gas-phase reaction MoCpEt(CO)3 → MoCp(CO)3 + Et | a collision-limit estimate on r2SCAN-D4//PBE0-D3(BJ) (remark: not checked against measurements) | log10 k_∞ (s⁻¹), upper bound, 200 °C: 3.2 | log10 k_∞ (s⁻¹), upper bound, 300 °C: 6.2 | log10 k_∞ (s⁻¹), upper bound, 400 °C: 8.3
gaseous Fe(acac)2⁻, quartet, anion of: bis(acetylacetonato)iron | PBE0-D3(BJ)//ωB97X-D3(BJ) | ΔE(quartet → sextet) excluding zero-point energy: 0.17 eV
complexation equilibrium [FeCl(H2O)5]²⁺ + Cl⁻ ⇌ [FeCl2(H2O)4]⁺ + H2O in water | ωB97M-V/SMD//B3LYP-D4 with 12 explicit outer waters (remark: this method missed its lab check; the method's mean absolute error on like measurements is 1.8 log units) | log K for binding at 25 °C: -2.7 | standard reaction Gibbs energy at 25 °C: 15.6 kJ mol⁻¹
In-Ga-Zn oxide (amorphous, 1:2:1 metal atomic ratio), H atom (neighbours In at 1.78 Å (which has 4 O); nearest O at 2.58 and 2.73 Å) at interstitial H (charge -1; as H on metal; nearest metals In at 1.8 Å, In at 2.6 Å, In at 3.2 Å, In at 3.4 Å and Ga at 3.4 Å) | HSE06 on r2SCAN geometries (remark: such values missed their lab check, which had only other elements; a learned potential made the glass; usually not the lowest form at this charge) | C_Q(²H): 0.049 MHz | electric-field-gradient (EFG) asymmetry η: 0.10
hydroxylated HfO2 (monoclinic) (-111), 2.3 terminal + 2.3 bridging OH/nm^2, reaction O-H* + O-ZnEt* → (O)2Zn* + C2H6 (later ligand exchange; following O-H* + ZnEt2 → O-ZnEt* + C2H6; the grafted Zn is bonded to one O and one OH of the surface), 1.31 nm² cell | HSE06-D3(BJ)//r2SCAN+rVV10 (remark: r2SCAN+rVV10 missed its lab check on barriers) | forward reaction barrier, E_a,fwd: 1.81 eV | reverse barrier from the adsorbed products: 0.93 eV
loss of one H atom from adsorbed CH2CNH to the surface, forming CH2CN* and H*, on Si-terminated NiSi2(111) | RPBE//rev-vdW-DF2 (remark: not checked against measurements) | surface reaction energy ΔE, each adsorbate in its own cell: 0.18 eV
GaPt2 (space group Pmma), r2SCAN structure, axes b < c < a | GGA-PBEsol | product of bulk resistivity and electron mean free path for current along a, with constant mean free path: 60.4 ×10⁻¹⁶ Ω m² | ρλ along the b axis at constant λ: 41.1 ×10⁻¹⁶ Ω m² | ρλ along the c axis at constant λ: 81.7 ×10⁻¹⁶ Ω m² | ρλ (constant λ, from direction-averaged σ): 56.4 ×10⁻¹⁶ Ω m²
clean TiN(100), reaction WF6 → WF5* + F* at a full inhibitor layer of acetylacetone (enol) (bound by Hacac → C5H7O2* + ½ H2; 3.4 per nm²), 1.78 nm² cell | rev-vdW-DF2//r2SCAN+rVV10 (remark: not checked against measurements; a product has no bond to the surface, and might desorb; its electronic state is in doubt) | ΔE_r for forming the adsorbed products from the non-interacting reactants: -0.32 eV
the gas-phase reaction C6H5NH2 + cyclo[OSiH2OSiH2OSiH2] → C6H5NHSiH2OSiH2OSiH2OH, second reactant: a molecular model of a siloxane ring of three Si; surface modeled: silica | ωB97X-D3(BJ) | product H-N distance for the bond that was broken: 4.04 angstrom | H-N Mayer BO (cleaved bond, product): 0.00 | newly formed H–O bond distance in the product: 0.97 angstrom | Mayer bond order (MBO) of the newly formed H–O bond in the product: 0.91 | newly formed Si–N bond distance in the product: 1.73 angstrom | Mayer bond order (MBO) of the newly formed Si–N bond in the product: 1.10
Cu substituting for Al at the coincidence interface of Al-terminated θ-CuAl2(001) with two sheets of graphene, most stable site, one antisite atom per 1.08 nm², matched at 3:20 surface cells, rotated by 15°, graphene strained by 3.5% and -0.4% | r2SCAN+rVV10 (remark: an idealized interface, with no sites tried inside the graphene) | d_min(Cu-Al) at the antisite atom: 2.50 angstrom | nearest-neighbour Cu-Cu distance of the antisite atom: 2.55 angstrom | atomic volume of the Cu antisite from Voronoi tessellation: 14.5 Å3
CH2NC(CH3)NCH2* on the Ni-terminated δ-Ni2Si(100) surface (axes b < a < c) | r2SCAN+rVV10//rev-vdW-DF2 (remark: the same calculation in rev-vdW-DF2 missed its lab check) | formation energy w.r.t. CH4(g) + NH3(g) + H2(g): 4.75 eV
gaseous ZrF3(OH)⁻, doublet, anion of: trifluoro(hydroxo)zirconium | ωB97X-D3(BJ) | ZPE: 0.459 eV | lowest harmonic vibrational wavenumber: 79 cm⁻¹ | largest harmonic wavenumber: 4015 cm⁻¹
SiMe3Cl adsorbed on bare AlN(10-10), coverage 1.08 per nm², intact | HSE06-D3//r2SCAN+rVV10 (remark: not checked against measurements; at best metastable, as a reacted form is lower in r2SCAN+rVV10) | adsorption energy (negative if bound): -1.24 eV
Pt3NaB (space group P6/mmm), r2SCAN structure | r2SCAN+SOC + Boltzmann transport with a constant mean free path (remark: the same calculation in r2SCAN missed its lab check) | apparent carrier concentration from the magnitude of the mean Hall coefficient at 295 K: 15.4 ×10²² cm⁻³ | Hall mobility per nm of mean free path at 295 K: 0.291 cm² V⁻¹ s⁻¹
Pd2Be (space group I4/mmm) | TASK (remark: not checked against measurements) | product of bulk resistivity and electron mean free path for current along a, with constant mean free path: 8.89 ×10⁻¹⁶ Ω m² | ρλ along the c axis at constant λ: 9.71 ×10⁻¹⁶ Ω m² | direction-averaged ρ₀λ product (constant mean free path approximation): 9.15 ×10⁻¹⁶ Ω m²
monoclinic gallia, selenium replacing oxygen, threefold (two octahedral Ga neighbors) O site, neutral | r²SCAN | minimum principal value of the onsite force-constant tensor Φ_ii of the selenium atom: 11.7 eV/Å² | intermediate principal on-site spring constant k_mid of selenium: 14.0 eV/Å² | on-site IFC of Se (stiffest axis): 23.6 eV/Å²
c-indium sesquioxide, interstitial hydrogen complexed with interstitial oxygen, charge +1, atom: In with 7 O at 2.12 to 2.35 Å, 2.2 Å from the defect | r2SCAN ΔSCF (remark: such values missed their lab check, which had only other elements) | In 3d binding energy shift with respect to the corresponding site in the pristine bulk: 0.73 eV | In 3d core-level shift with respect to the site-averaged pristine bulk value: 0.75 eV | initial-state term of ΔE_B(In 3d) (defective minus perfect crystal, same site): 0.70 eV | final-state contribution to the In 3d core-level shift relative to the same site in the perfect crystal: 0.03 eV
SiFI2 adsorbed on the silicon-terminated (021) face of the C49 polymorph of TiSi2 (a axis shortest, b axis longest) | rev-vdW-DF2 (remark: some starts fell apart, so it may be short-lived) | Bader net charge Q_ads: -0.26 e | Δφ on adsorption at 1.36 nm² per adsorbate: 0.00 eV | highest adsorbate normal-mode frequency (harmonic approximation): 793 cm⁻¹
gas-phase dissociative ionization e⁻ + WO2(OH)(OtBu) → WO2(OH) + OtBu⁺ (rearranged) + 2 e⁻ | B2GP-PLYP-D3(BJ)//ωB97X-D3(BJ) (remark: not checked against measurements) | thermodynamic threshold (T = 0 K): 10.86 eV
gas-phase ion-pair formation e⁻ + HfF4(SMe2) → HfF4⁻ + Me2S⁺ + e⁻ | ωB97M-V//ωB97X-D3(BJ) (remark: not checked against measurements) | thermodynamic threshold (T = 0 K): 8.96 eV
ZrO2 (monoclinic, P21/c), clamped to the polar phase's (111) plane at 0% biaxial strain, in its own lowest orientation | HSE06 on r2SCAN+rVV10 geometries (remark: not checked against measurements; the monoclinic phase is strongly distorted) | E_HOMO − E_HOMO(polar Pca2_1 film), anion-aligned: -0.24 eV | CBM position referenced to the CBM of the polar Pca21 film, using anion alignment: 0.15 eV
reaction Ir(Me-amd)(CO)2* + H* → Ir(CO)2* + HMe-amd* on Ir(111), HMe-amd: N,N'-dimethylacetamidine, Me-amd: N,N'-dimethylacetamidinate | optB88-vdW//rev-vdW-DF2 (remark: this method puts whole depositions too far uphill) | surface reaction energy ΔE, each adsorbate in its own cell: 0.05 eV
alpha-tin(II) oxide, boron replacing oxygen, with the pure elements as reservoirs | rev-vdW-DF2 with HSE06 band edges (remark: an unsure finite-size correction; not checked against measurements) | midgap formation energy: 6.37 eV | equilibrium charge state for a mid-gap Fermi level: 2 e
In-Ga-Zn oxide (amorphous, 1:1:4 metal atomic ratio), In atom (neighbours O at 2.09, 2.13, 2.13, 2.14 and 2.18 Å; nearest metal Zn at 3.02 Å; 2.79 Å from the defect) at interstitial H (charge 0; as H on metal; nearest metals Zn at 1.7 Å, In at 2.0 Å, Zn at 2.7 Å, In at 2.8 Å and Zn at 3.2 Å) | r²SCAN (remark: a learned potential made the glass; the structure isn't a minimum in HSE06; this form is never the stable one in HSE06) | s-channel spin population in the atom's projector augmented-wave sphere: -0.002 electrons | p spin population ρ_p inside the atom's PAW sphere: -0.002 electrons | local d spin magnetization in the PAW sphere: 0.000 electrons
interstitial H in amorphous In-Zn oxide (In:Zn = 1:3), charge -1, as a hydroxyl whose O is bonded to Zn at 2.03 Å, Zn at 2.11 Å, Zn at 2.16 Å, with the next O 2.41 Å from H | r²SCAN (remark: a learned potential made the glass; this method's wavenumbers just missed their lab check) | ω(O-H), harmonic stretch: 3675 cm⁻¹ | interatomic distance of the O–H bond: 0.969 angstrom | Bader atomic charge of H: 0.54 e
reactant complex of the gas-phase ligand exchange MoH2Cp2 + Al(CH3)2Cl → MoHCp2Cl + AlH(CH3)2, singlet | ωB97X-D3(BJ) | aluminum–hydrogen distance for the bond that the reaction forms: 1.98 angstrom | Mayer bond order (MBO) of the Al–H bond created during the reaction: 0.19
Cl/Si(100)-(2×1) (1 ML, one Cl per dimer atom), Al atom (in C4H10Al; bonded to 2 C, and to Cl of the surface) of reacted AlEt3 (split into C4H10AlCl (with Cl from the slab, with no bond to the surface) and C2H5 (on Si)), coverage 0.85 per nm² | r2SCAN+rVV10 (remark: other products may be lower) | minimum Al–C bond length: 1.95 angstrom | largest bond length d(Al–C): 1.96 angstrom | adsorbate–surface Al–Cl bond length: 2.13 angstrom | z − z(top heavy atom of the adsorbate-free surface): 2.7 angstrom
O vacancy in the vicinity of the a-InGaZnO4/a-SiO2 interface, 1.5 Å into the amorphous SiO2 from interface 2, at a site bonded to 2 Si, Fermi level at the VBM of amorphous InGaZnO4, against O2 molecules | HSE (remark: one site in one model; includes a wider rearrangement of the stack; not converged with the cell's size; not checked against measurements) | defect formation energy in charge state +2: -3.06 eV
gaseous MnO3Cl, name: chlorotrioxomanganese | ωB97M-V//ωB97X-D3(BJ) (remark: spin-contaminated) | weight of Cl-centered 3p orbitals in the vertical-ionization hole orbital: 76 % | weight of O-centered 2p orbitals in the vertical-ionization hole orbital: 23 % | rms radius of the hole orbital for vertical ionization: 1.6 angstrom
PdSc (space group Pm-3m) | r2SCAN+SOC + Boltzmann transport (remark: the same calculation in r2SCAN missed its lab check) | phonon-limited electron mean free path at 295 K, calculated as ρλ divided by the phonon-limited resistivity: 7.51 nm | current-weighted mean electron scattering length λ_mfp at 295 K: 7.87 nm
gaseous BeF2, name: beryllium difluoride | binary-encounter-Bethe (BEB) theory on Hartree-Fock orbitals with an ωB97M-V threshold (remark: not checked against measurements; its ionization threshold is unsure) | electron-impact ionisation rate coefficient for Maxwellian electrons at kT = 2 eV: 6.8e-18 m³/s | electron-impact ionisation rate coefficient for Maxwellian electrons at kT = 3 eV: 1.3e-16 m³/s | electron-impact ionisation rate coefficient for Maxwellian electrons at kT = 5 eV: 1.6e-15 m³/s | electron-impact ionisation rate coefficient for Maxwellian electrons at kT = 10 eV: 1.4e-14 m³/s
zincblende carborundum, nickel replacing silicon, charge -1, 3 unpaired electrons, no free-carrier scattering, 1e20 defects/cm³ | HSE06 (partly with r2SCAN force constants) + T-matrix and Boltzmann transport (remark: the same calculation in r2SCAN missed its lab check on dopants that give free carriers; the defect's scattering is probably a little low; leaves out scattering by the defect's spin or reorientation; may not be converged in the phonon mesh; from a small supercell, whose images affect the defect strongly) | phonon thermal conductivity at 200 K: 405 W/mK | phonon thermal conductivity at 400 K: 205 W/mK | phonon thermal conductivity at 600 K: 143 W/mK